rev-vdW-DF2 gives rock-salt zirconium nitride (-1.6% uniaxial strain along [110]) a density of states within about 0.2 eV of the Fermi level of 0.327 states/eV per atom, a mean Fermi velocity of 10.20 10⁵ m/s, an energy relative to the unstrained cell of 3.138 meV/atom and a uniaxial stress, positive in tension of -5.394 GPa.
PBE gives lithium bismuthate (R-3, rhombohedral) (remark: without LO-TO splitting) a highest zone-center phonon frequency of 518 cm⁻¹.
PBEsol predicts that Al2BiLaO6 (R3, rhombohedral) has a mean electron effective mass of 0.38 electron masses.
HSE06 predicts that AlBN2 (P-6m2, hexagonal) has a computed band gap of 3.63 eV.
SevenNet-0 (machine-learned potential) gives O7RuSr3Zr (I4mm, tetragonal) a formation energy of -2.55 eV per atom.
PBEsol gives Cl10CoCs6Zn (I-42m, tetragonal) (at 4.5 GPa) a change in volume of -17.44 %.
PBEsol predicts that AlCoLa2O6 (P4/mmm, tetragonal) has a volume of 10.7 Å³ per atom.
r²SCAN+rVV10 predicts that ordered CaTi0.5Zr0.5O3 (P4/mmm, tetragonal) (remark: doubtful: it includes the strain energy of another functional's geometry) has a formation energy of -3.46 eV per atom.
PBEsol predicts that Ge4Ni2PdPt (Pm, monoclinic) (-2% biaxial strain in the (001) plane) (remark: doubtful: the average over energy may be far from the value at the Fermi level itself, and can even change the other way) has a density of states within about 0.2 eV of the Fermi level of 0.317 states/eV per atom.
r2SCAN gives S8Sn2WZr (C2/m, monoclinic) a density of states within about 0.4 eV of the Fermi level of 0.357 states/eV per atom.
LDA predicts that Hf3ZrO8 (C2/m) (-2% biaxial strain in the (001) plane) has a hole mass (harmonic mean over directions) of 2.371 m_e, an energy relative to the unstrained cell of 9.810 meV/atom and a mean in-plane stress, positive in tension of -6.286 GPa.
optB88-vdW predicts that cubic indium phosphide (F-43m, cubic) has a Poisson's ratio (Hill average) of 0.284, a Vickers hardness (empirical estimate) of 4.560 GPa, a longitudinal speed of sound in a polycrystal of 4.671 km/s, a transverse speed of sound in a polycrystal of 2.565 km/s and an elastic Debye temperature of 286.0 K. Experiment gives it a Poisson's ratio of 0.369 (zincblende, single crystal, 300 K, stress and transverse strain within {111} plane, from measured elastic constants, ultrasonic wave velocities), a hardness of 520 kgf/mm², or 5.1 GPa (zincblende), a longitudinal speed of sound of 5.13 km/s (zincblende, 300 K), a transverse speed of sound of 3.1 km/s (zincblende, 300 K) and a Debye temperature of 420 K (zincblende, 273 K, calorimetric).
PBE gives Mg2Se2SnTe (P3m1, trigonal) (at 1.5 GPa) a lattice constant a of 4.079 Å, a lattice constant c of 10.17 Å, a density of 5.132 g/cm³, a mean distance to the nearest neighbour of 2.833 Å and a mean distance from the Mg site to its 6 nearest neighbours of 2.829 Å.
r2SCAN predicts that SnOS (P213) has a computed smallest direct gap of 0.727 eV.
PBE+D3(BJ)+SOC predicts that HgLi4Na2Pb (P4/mmm, tetragonal) (+1.6% biaxial strain in the (001) plane) has a density of states within about 0.2 eV of the Fermi level of 0.405 states/eV per atom.
vdW-DF-cx gives Li2PbSn (P4/mmm, tetragonal) (+1.5% uniaxial strain along [110]) (remark: doubtful: the k-mesh, or the interpolation on it, may be too coarse) a density of states within about 0.2 eV of the Fermi level of 0.389 states/eV per atom and a mean Fermi velocity of 10.16 10⁵ m/s.
PBE0@PBE gives ordered In0.375Ga0.25Al0.375P (Cm, monoclinic) (-0.75% biaxial strain in the (001) plane) a computed band gap of 2.65 eV.
PBE+D3(BJ) gives W2Sn2S3Se5 (P3m1) a volume of 21.1 Å³ per atom.
WC gives GeNi3PtSi3 (Pm, monoclinic) (at 9 GPa) a computed band gap of 0.00 eV.
PBEsol predicts that Co2RuSi6 (P-3m1, trigonal) (-1.5% uniaxial strain along [0001]) has a mean transverse strain of 0.551 %.
WC predicts that N8Nb7Ti (Cmmm, orthorhombic) has a density of states within about 0.4 eV of the Fermi level of 0.449 states/eV per atom.
r2SCAN predicts that Mo2Ti (P-3m1, trigonal) has a density of states within about 0.2 eV of the Fermi level of 0.999 states/eV per atom.
PBEsol gives ClMg2P (R3m, rhombohedral) a shear modulus (Hill average) of 11.23 GPa, a Young's modulus (Hill average) of 30.25 GPa, an elastic constant C11 of 73.88 GPa, an elastic constant C12 of 44.21 GPa and an elastic constant C13 of 18.62 GPa.
PET-MAD-S 1.6+D3(BJ) (machine-learned potential) gives ordered Sc0.5In0.5N (R-3m, rhombohedral) (remark: without LO-TO splitting) a highest zone-center phonon frequency of 617 cm⁻¹.